First-principles data

Formula & Symmetry & Case & Method & Remark & Result \\
\hline
clean C54-TiSi$_{2}$(001) & - & surface Ti atom (bonded to 8 Si, and to S of the adsorbate; 0.1 Å below the adsorbate-free surface's top heavy atom) beside adsorbed atomic S, coverage 0.64 per nm² & RPBE ΔSCF on r2SCAN+rVV10 geometries & its lab check passed, but had no case like this; the thin slab distorts; the surface is metastable, as it has a lower form & Ti 2p3/2 core-level shift with respect to the substrate line 0.40 eV \\
Cu-decorated Σ9 (114)[1$\bar{1}$0] symmetric tilt grain boundary in fcc Rh & - & 0.82 solute atoms per nm² & RPBE & the same calculation in r2SCAN missed its lab check & min. E$_{seg}$, E(most stable segregation site) − E(most stable site in bulk Rh) -0.22 eV \\
a-InGaZnO$_{4}$ with each replaced O exchanged for 2 F, 3.4 per nm², starting from the bare surface & - & recoil ejection of GaF from the surface, kick along the outward normal to the group GaF as a whole with ligands that it shared with its neighbours, which has 2 Ga-O, 2 Ga-F and 1 F-Zn bonds to the surface and whose Ga lies 1.52 Å below the highest atom, 1.16 nm² cell at 0 K & r2SCAN+rVV10 on r2SCAN geometries & not checked against measurements; a learned potential made the glass & rigid separation energy of neutral GaF from the surface (no atoms relaxed) 10.16 eV \\
added chlorine atom in amorphous W$_{2}$N & - & mean over cells, without zero-point energy & PBEsol on rescaled r2SCAN geometries & not checked against measurements; the glass itself settled at a site, which makes this unsure; a cell of the glass isn't fully settled; a most stable site has a host atom moved to another place, and a lower one may have been missed; a learned potential made the glass & absorption energy per atom at the most stable site relative to Cl$_{2}$ gas -0.03 eV \\
bilayer of GaSe-type GaInSe2 (Se-In-Ga-Se from the bottom) on ZrSe2 midway between AbC AccA and AbC BaaB stacking & - & sites lettered from the bottom, anions in capitals, strained to a common lattice & LDA & not checked against measurements & energy relative to AbC AccA stacking 25.39 meV per unit cell; vertical distance between the nearest atomic planes of adjacent layers 3.040 Å; ΔV (top vacuum − bottom vacuum) 327.4 mV \\
the reaction Al(CH3)* → Al* + CH3* on Al-terminated D023-ZrAl3(110) & - & - & RPBE//rev-vdW-DF2 & this method puts whole depositions too far uphill & energy of reaction with all species adsorbed separately 0.17 eV \\
Ta(110) whose terrace holds 7.3 F atoms per nm² & - & etch step *TaF3 + *F → TaF4(g) (the Ta is an adatom, and takes F from the terrace), 1.23 nm² cell & r2SCAN+rVV10 & not checked against measurements; the open-shell product is less sure & overall activation energy with desorption included, taken as the largest climb from any state to a later one 2.81 eV \\
bare 4H-SiC(11-20) & - & Hf atom (bonded to 4 Cl, and to C of the surface) of intact adsorbed HfCl4, coverage 0.93 per nm² & r2SCAN on r2SCAN+rVV10 geometries & less sure, as electrons probably drifted into a level that the hole pulls down & Q$_{Bader}$ of Hf (final state, incl. core-hole charge) 2.22 e; core-hole-induced increase in the adsorbate's Bader electron count (overestimates CT) 0.55 \\
Ga$_{7}$AlAs$_{8}$ & F$\bar{4}$3m & Pt$_\text{Al}$, an ordered alloy & r2SCAN & this charge state isn't settled & d$_{min}$(Pt–As), q = +1 2.41 Å; off-centre displacement of the Pt atom at charge +1 0.10 Å \\
amorphous indium-gallium oxide (1:1 In:Ga) & - & O atom (bonded to 2 In and 1 Ga; 3.66 Å from the defect) at an O vacancy (charge +2; the missing O was bonded to 1 In and 2 Ga; nearest metals Ga at 2.2 Å, Ga at 2.3 Å, In at 2.5 Å, Ga at 2.8 Å and Ga at 3.6 Å) & r2SCAN & not checked against measurements; a learned potential made the glass; without the cell's charged background, about 0.2 eV higher per unit of positive charge; with the core hole its sign may differ & initial-state O 1s core-level binding energy shift relative to the O average in the defect-free film 0.55 eV; O 1s binding energy shift in the initial-state approximation, relative to the same atom without the defect 0.75 eV \\
heavily zinc-doped InAlP$_{2}$ (P-4m2) with 12.5% aluminum-site substitution (1.4×10²¹ cm⁻³) & - & ordered alloy, periodic array of neutral dopants, at the undoped r2SCAN lattice, no spin-orbit coupling & LAK on r2SCAN geometries & not checked against measurements & E$_{C}$ at 0.21 of ΓZ minus E$_{CBM}$ (undoped host) 0.137 eV; doping-induced change in the energy of the conduction valley at 0.21 of the way along Γ→Z relative to the CBM -0.016 eV; energy of the conduction valley at R relative to the band edge in the undoped host 0.324 eV; doping-induced change in the R conduction-valley energy relative to the CBM -0.057 eV \\
clean (010)-oriented NiSi surface (Pnma convention, b shorter than a and c) & - & N atom (bonded to 2 C and Si, and to Si of the surface) of intact adsorbed SiH3(NEt2), coverage 0.89 per nm² & PBEsol ΔSCF on r2SCAN+rVV10 geometries & not checked against measurements; the thin slab distorts; the surface is metastable, as it has a lower form & core-level N 1s binding-energy shift (relative to N bonded to 2 C and Si in gaseous SiH3(NEt2), after adding the adsorbate-free surface's work function) 0.56 eV \\
prereactive complex in the gas-phase abstraction reaction of Nb(CH$_{3}$)$_{3}$Cl$_{2}$ with CH$_{3}$ forming Nb(CH$_{3}$)$_{3}$Cl and CH$_{3}$Cl & - & doublet & PBE0-D3(BJ)//ωB97X-D3(BJ) & not checked against measurements & H$_{rel}$ (298 K, separated reactants as zero) 0.7 kJ mol⁻¹ \\
m-ZrO$_{2}$ & - & Se$_\text{O}$, on the O site with 3 Zr neighbours at a mean 2.09 Å, net spin 0 μB at charge 0 and 1 μB at charge -1 & r2SCAN & one charge would lose its carrier to a band; the host also self-traps holes; such energies were too low in their lab check & vertical transition energy for radiative hole capture, initial charge state -1 3.63 eV \\
β-Si$_{3}$N$_{4}$ & - & v$_\text{N}$–H$_\text{i}$ pair, on the N site with 3 Si neighbours at a mean 1.74 Å, net spin 1 μB at charge -1 and 0 μB at charge -2, in a metastable form at charge -2 & HISS + one-dimensional multiphonon theory with HSE06 coupling & one charge is never the lowest (negative U); such values missed their lab check badly, and real capture can be far faster & electron capture cross section by direct multiphonon emission at 300 K for the defect in charge state -1 4.6e-20 cm² \\
vacuum-separated HfO$_{2}$ (010) slab containing 6 cation planes and constructed from the non-centrosymmetric orthorhombic structure (space group Pca2_1) & - & polar axis c, with 1 HCl taken up on each face per 26 Å² cell & PBEsol on r2SCAN+rVV10 geometries & not checked against measurements; the bare film is only metastable & total-energy change on adsorption per HCl added to the pristine slab (negative if stabilizing) -1.939 eV \\